DFT results

Crystal; Space group; System; Method; Average outward displacement of the defect's nearest neighbors [angstrom]; Maximum host-atom displacement [angstrom]
MgGa2Al2; I4/mmm; neutral Mg-on-Al antisite, 45-atom cell; r²SCAN; 0.036; 0.073
B1 Ga4 P5; R3m; neutral Ga antisite on the P site (site 3 of 5), periodic cell with 40 atoms; r²SCAN; 0.085; 0.123
Ca1 Cs2 F6 Mn1; Fm-3m; neutral Ca antisite on the Cs site, periodic cell with 30 atoms; r²SCAN; -0.060; 1.113
Ag1 Pt2 S3; P-3m1; neutral S antisite on the Pt site (6-fold site), periodic cell with 36 atoms; r²SCAN; 0.068; 0.077
C5 Nb1 Ta3 V1; R3m; neutral vanadium antisite on the Nb site, periodic cell with 40 atoms; r²SCAN; -0.051; 0.136
Ca1 Gd2 O4; Fd-3m; neutral vacancy on the Gd sublattice, periodic cell with 28 atoms; GGA-PBEsol; 0.337; 0.411
Ba2SrReO6; R-3; neutral Ba vacancy, 30-atom cell; r²SCAN; 0.141; 0.208
Ga3 U1; Pm-3m; neutral vacancy on the U sublattice, periodic cell with 32 atoms; GGA-PBEsol; -0.126; 0.126